| Compound | System | Functional | Remark | Result |
|---|---|---|---|---|
| compacted amorphous SiO<sub>2</sub> | reaction Si-O + H2O → Si-OH + H-O of one molecule with one Si-O bond, 3 typical bonds, averaged | PBE0-D3(BJ) on r2SCAN+rVV10 geometries | the same calculation in r2SCAN+rVV10 missed its lab check on reaction energies; the glass is a bond-switching model; at some sites the attacked bond doesn't fully break | reaction energy (from the free gas and the empty glass, negative if favourable) 0.94 eV |
| Ru(0001) whose terrace holds 6.0 Cl atoms per nm² | etch step *RuCl3 + *Cl → RuCl4(g) (the Ru is an adatom, and takes Cl from the terrace), 1.01 nm² surface cell | rev-vdW-DF2//r2SCAN+rVV10 | not checked against measurements | reaction energy (to the adsorbed products, before desorption) -0.41 eV |